First-principles data

formula; case; method; remark; result
N substituting for Ge at the NiGe(001)/Ge(001) interface; areal density 1.03 × 10¹⁴ cm⁻²; HSE; "another sort of site lies lower; the contact is strongly strained; the reference site may not be converged; an idealized interface; the same calculation in r2SCAN failed its lab check"; "segregation energy from bulk Ge -1.90 eV; ΔE_seg (NiGe bulk → interface) -2.73 eV; partitioning energy (bulk NiGe minus bulk Ge) 0.84 eV"
AlSb(110) (F-43m) covered by MnSb(10-11) (P63/mmc); -; r²SCAN+rVV10; this method failed a lab check: work of separation; ideal work of separation (W_sep) 1.04 J/m2
P63/mmc WS2(0001) on P42/mmc PtS(112); -; r²SCAN+rVV10; -; "ideal work of separation (W_sep) 0.38 J/m2; shortest interfacial contact distance 3.09 angstrom; interface dipole Δ -0.20 eV"
crystalline Ni/amorphous Al2O3 interface, with 7 O/nm² at the interface; -; r²SCAN; a learned potential made the glass; "vacuum work function of the separated metal slab 6.242 eV; unrelaxed W_ad 2.034 J/m2"
Al0.625Ga0.375Sb/AlSb on AlSb(110); -; HSE06 + SOC; -; "conduction band discontinuity ΔE_c (positive if higher in AlSb) 0.092 eV; valence band discontinuity ΔE_v (positive if higher in Al0.625Ga0.375Sb) 0.189 eV; calculated bandgap of Al0.625Ga0.375Sb 1.262 eV; calculated bandgap of AlSb 1.543 eV"
Ga2O3(01-12) (R-3c)/K2HgO2(101) (I4/mmm); -; r²SCAN+rVV10 with HSE06 band edges; -; "valence band discontinuity ΔE_v (positive if higher in Ga2O3) 0.08 eV; conduction band discontinuity ΔE_c (positive if higher in Ga2O3) 1.42 eV"
Fm-3m Pd(111) on P63/mmc Li3As(0001); -; r²SCAN+rVV10; -; "shortest interfacial contact distance 2.26 angstrom; interface dipole Δ 2.88 eV"
β-(AlxGa1−x)2O3 (x = 0.125)/β-Ga2O3 heterojunction on a (−201) β-Ga2O3 substrate; -; a dielectric-dependent hybrid + SOC; -; "conduction band discontinuity ΔE_c (positive if higher in β-Ga2O3) -0.151 eV; calculated bandgap of β-Al0.25Ga1.75O3 5.247 eV; calculated bandgap of β-Ga2O3 5.050 eV"
Im-3m Fe(110) on I41/amd YVO4(100); -; r²SCAN+rVV10; this method failed a lab check: work of separation; ideal work of separation (W_sep) 1.27 J/m2
TiCu on AlP(001); -; r²SCAN; -; interfacial energy per unit area (γ_int) -0.07 J/m2
diamond(110)/Nb3Pb interface; -; r²SCAN; -; interfacial energy per unit area (γ_int) 2.80 J/m2
film of Y(0001) on TaN-terminated ε-TaN-structured TaN(11−21); -; r²SCAN+rVV10; -; interfacial spacing d 1.99 angstrom
film of Bi(0001) on VN(110); -; r²SCAN+rVV10; -; "separation work 1.27 J/m2; W_adh (upper limit 2 × metal surface energy) 0.62 J/m2; equilibrium wetting angle θ_eq 0 degrees; interfacial spacing d 2.34 angstrom"
film of TaO2(100) (P42/mnm) on Al6Ge5(10-11) (R-3c); -; r²SCAN+rVV10 with HSE06 band edges; this method failed a lab check: a barrier's change between two metals on one substrate; "E_c − E_F at the interface 0.68 eV; E_F − E_v at the interface 0.13 eV"
Ga substituting for Si at the CoSi2(110)/Si(110) interface; areal density 0.8 × 10¹⁴ cm⁻²; r²SCAN; "the contact is strongly strained; the reference site may not be converged; an idealized interface; this method failed its lab check"; "segregation energy from bulk Si -0.65 eV; ΔE_seg (CoSi2 bulk → interface) -0.61 eV"
film of Pd(001) on MgCO3(10−14); -; r²SCAN+rVV10; this method failed a lab check: a work of adhesion's change between two substrates; "separation work 0.69 J/m2; W_adh (upper limit 2 × metal surface energy) 0.69 J/m2; equilibrium wetting angle θ_eq 132 degrees"
CaZn2P2(0001) (P-3m1) covered by LaZn5(0001) (P6/mmm); -; r²SCAN+rVV10; -; "shortest interfacial contact distance 2.46 angstrom; interface dipole Δ 0.57 eV"
film of Cr(110) on MgSiN2(100); -; r²SCAN+rVV10 with HSE06 band edges; -; E_c − E_F at the interface 2.75 eV
F-43m AlSb(110) on I-42d AgInSe2(110), fit 2; -; r²SCAN+rVV10 with dielectric-dependent hybrid r²SCAN band edges; not checked against measurements; "valence band discontinuity ΔE_v (positive if higher in AlSb) 0.87 eV; conduction band discontinuity ΔE_c (positive if higher in AlSb) 1.50 eV"
Pr2O2Te(102) (I4/mmm) covered by Sc2C(01-11) (P-3m1); -; r²SCAN+rVV10; -; "shortest interfacial contact distance 2.01 angstrom; interface dipole Δ 1.08 eV"
β-Al1.25In0.25Ga0.5O3/β-Ga2O3 on β-Al0.5Ga1.5O3(−201); -; a dielectric-dependent hybrid + SOC; -; "conduction band discontinuity ΔE_c (positive if higher in β-Ga2O3) -0.762 eV; calculated bandgap of β-Al1.25In0.25Ga0.5O3 6.019 eV; calculated bandgap of β-Ga2O3 5.163 eV"
SrTiO3(110) (Pm-3m) covered by Sn2S3(101) (Pnma); -; r²SCAN+rVV10; -; "ideal work of separation (W_sep) 0.25 J/m2; shortest interfacial contact distance 2.80 angstrom; interface dipole Δ -0.42 eV"
ZrCoBi(110) (F-43m) covered by Ho(0001) (P63/mmc); -; r²SCAN+rVV10; -; "shortest interfacial contact distance 2.62 angstrom; interface dipole Δ -0.23 eV"
MnGa(001) (P4/mmm) covered by SrPd2(100) (Fd-3m); -; r²SCAN+rVV10; -; "ideal work of separation (W_sep) 3.16 J/m2; shortest interfacial contact distance 2.61 angstrom"
In0.6875Al0.1875Ga0.125As/Hg0.4375Cd0.0625Mg0.5S0.8125Se0.125Te0.0625 on InP(110); -; HSE06 + SOC; this method failed a lab check: barrier for electrons; conduction band discontinuity ΔE_c (positive if higher in Hg0.4375Cd0.0625Mg0.5S0.8125Se0.125Te0.0625) -0.141 eV
GeAsSe(001) (Pnna) covered by NiSi(001) (Pnma); -; r²SCAN+rVV10; this method failed a lab check: work of separation; ideal work of separation (W_sep) 0.88 J/m2
monolayer ZrS2 on RuO2(110); -; r²SCAN+rVV10 with HSE06 band edges; this method failed a lab check: a barrier's change between two contacts, against spectra; "E_c − E_F at the interface 0.541 eV; E_F − E_v at the interface 1.445 eV"
LaOBr(001) (P4/nmm) covered by PdSb2(100) (Pa-3); -; r²SCAN+rVV10; this method failed a lab check: work of separation; ideal work of separation (W_sep) 0.23 J/m2
SrBi2Ta2O9(100) (Cmc21) covered by Co(100) (Fm-3m); -; r²SCAN+rVV10; -; "shortest interfacial contact distance 1.93 angstrom; interface dipole Δ -1.32 eV"
Rh(111) (Fm-3m) covered by SiO2(100) (P41212); -; r²SCAN+rVV10; this method missed its lab check; total (electronic + ionic) out-of-plane dielectric constant of the film 4.11
ZnO(0001)/RhIn interface; -; r²SCAN; -; interfacial energy per unit area (γ_int) 1.35 J/m2
TaC(100) (Fm-3m) covered by AlF3(01-12) (R-3c); -; r²SCAN+rVV10; this method missed its lab check; "bulk static ε_r of the film material along the surface normal 4.84; electronic contribution to the film material's bulk dielectric constant along the normal 1.98"